gaseous GaHF2⁺, doublet, rearranged, cation of: difluorohydridogallium
functional: ωB97X-D3(BJ)
lowest Hirshfeld spin population (N_α − N_β) on one F atom: 0.04
maximum Hirshfeld spin population on a single F atom: 0.13

gaseous ReOF3, name: trifluorooxorhenium
functional: ωB97X-D3(BJ)
lowest Hirshfeld spin population (N_α − N_β) on one F atom: 0.11
maximum Hirshfeld spin population on a single F atom: 0.12

gaseous [(NbF5)2]⁻, doublet, anion of: niobium pentafluoride dimer
functional: ωB97X-D3(BJ)
lowest Hirshfeld spin population (N_α − N_β) on one F atom: 0.00
maximum Hirshfeld spin population on a single F atom: 0.07

gaseous Mo(tBu)F5⁻, doublet, anion of: (tert-butyl)pentafluoromolybdenum
functional: ωB97X-D3(BJ)
lowest Hirshfeld spin population (N_α − N_β) on one F atom: 0.03
maximum Hirshfeld spin population on a single F atom: 0.04

gaseous WHF5⁺, doublet, rearranged, cation of: pentafluorohydridotungsten
functional: ωB97X-D3(BJ)
lowest Hirshfeld spin population (N_α − N_β) on one F atom: 0.01
maximum Hirshfeld spin population on a single F atom: 0.08

gaseous [(TaF5)2]⁻, doublet, anion of: tantalum pentafluoride dimer
functional: ωB97X-D3(BJ)
lowest Hirshfeld spin population (N_α − N_β) on one F atom: 0.00
maximum Hirshfeld spin population on a single F atom: 0.07

gaseous RuHF3⁻, quartet, anion of: trifluorohydridoruthenium
functional: ωB97X-D3(BJ)
lowest Hirshfeld spin population (N_α − N_β) on one F atom: 0.13
maximum Hirshfeld spin population on a single F atom: 0.14

gaseous (CF3CO)2O⁻, doublet, anion of: trifluoroacetic anhydride
functional: ωB97X-D3(BJ)
lowest Hirshfeld spin population (N_α − N_β) on one F atom: 0.00
maximum Hirshfeld spin population on a single F atom: 0.03
lowest Hirshfeld spin population (N_α − N_β) on one C atom: 0.00
maximum Hirshfeld spin population on a single C atom: 0.46
lowest Hirshfeld spin population (N_α − N_β) on one O atom: 0.01
maximum Hirshfeld spin population on a single O atom: 0.34

gaseous MoH2F4⁻, doublet, anion of: tetrafluorodihydridomolybdenum
functional: ωB97X-D3(BJ)
lowest Hirshfeld spin population (N_α − N_β) on one F atom: 0.00
maximum Hirshfeld spin population on a single F atom: 0.08

gaseous Si(nBu)F3⁻, doublet, anion of: butyltrifluorosilane
functional: ωB97X-D3(BJ)
remark: the ion is at best metastable
lowest Hirshfeld spin population (N_α − N_β) on one F atom: 0.03
maximum Hirshfeld spin population on a single F atom: 0.10

gaseous TaHF3, name: trifluorohydridotantalum
functional: ωB97X-D3(BJ)
lowest Hirshfeld spin population (N_α − N_β) on one F atom: 0.02
maximum Hirshfeld spin population on a single F atom: 0.05

gaseous MoSF3⁻, triplet, anion of: trifluorosulfidomolybdenum
functional: ωB97X-D3(BJ)
lowest Hirshfeld spin population (N_α − N_β) on one F atom: 0.08
maximum Hirshfeld spin population on a single F atom: 0.09